Computed values

In4Se3S [R3m] by rVV10 → cell volume per atom 29.8 A^3/atom